Within r2SCAN+rVV10, a surface Al atom (bonded to 3 N, and to Cl of the adsorbate; 1.7 Å below the adsorbate-free surface's top heavy atom; one of 2 alike) beside intact adsorbed HfCl4 on AlN(0001) with 3/4 ML of F (1 ML = one per top-layer Al atom) (surface concentration Γ = 1.00 nm⁻²) (remark: the slab has an unscreened polarization field; a bond of the surface opens) is found to have a shortest Al–N bond length of 1.87 Å, a maximum Al–N bond length of 1.90 Å and a substrate–adsorbate bond distance d(Al–Cl) of 2.30 Å.